CoO (space group I-4m2), +3.6% shear strain between [110] and [001] / DFT-PBE / calculated energy band gap 0.00 eV
hexagonal TiNbN₂ (space group P6̄m2, no. 187) / optB88-vdW / calculated energy band gap 0.00 eV
orthorhombic InAlSb₂ (space group Pmn2₁, no. 31), +0.75% biaxial strain in the (100) plane / DFT-PBE (remark: doubtful: the gap is so narrow that the bands may be crossed or inverted) / calculated energy band gap 0.04 eV
BiSb3Se3Te3 (space group R3m) / HSEsol / calculated energy band gap 0.22 eV
Zn3HgS3Se (space group Pm), on the lattice of Cd3HgS3Se / DFT-PBE / calculated energy band gap 0.46 eV
ScGe2SbSe5 (space group P3m1) / HSEsol / calculated energy band gap 0.87 eV
anatase hafnium(IV) oxide, +0.5% biaxial strain in the (001) plane / GW (G0W0 from PBEsol) / calculated energy band gap 6.38 eV [expt.: unstrained HfO2 (phase not stated): band gap 5.65 eV (indirect)]
Mg3Sb2 (space group Pn-3m) / TPSS / calculated energy band gap 0.59 eV [expt.: Mg3Sb2 (P-3m1): band gap 0.82 eV (0 K)]